When HfO2, o-phase, Pbca, antipolar (in-plane cell vectors of the polar phase's (111) plane scaled by +2% biaxial strain, own orientation of lowest energy) is calculated with DFT-r2SCAN (remark: not checked against measurements), the energy relative to the polar Pca21 film is -3.7 meV per formula unit.